DFT results

| Crystal | Space group | Case | Theory | Remark | Spin population summed over all Hf atoms [electrons] | Spin population summed over all La atoms [electrons] | Spin population summed over all O atoms [electrons] |
|---|---|---|---|---|---|---|---|
| monoclinic HfO<sub>2</sub> | P2<sub>1</sub>/c, No. 14 | lanthanum-on-hafnium substitution, charge +2, spin 3/2, about C1 symmetry | HSE06 | a lower, rearranged state exists | -0.10 | 0.04 | 3.06 |